Calculated properties

At the r²SCAN+rVV10 level, CoTa2F12·2H2O (space group P-1) shows a formation energy of -2.66 eV/atom. At the HSE06 level, pyrochlore Gd2Pd2O7 shows a largest atomic moment of 6.84 μB, a magnetisation of 0.00 T and a lead of parallel spins over the best other order of -2 meV per magnetic atom. According to r2SCAN, Al4AsP3 (space group P-43m) has a volume of 21.1 Å³/atom. According to G₀W₀@r²SCAN, before the exciton, CaMg2Zr3N6 (space group Fddd) has a theoretical band gap by G0W0, before the exciton of 1.39 eV.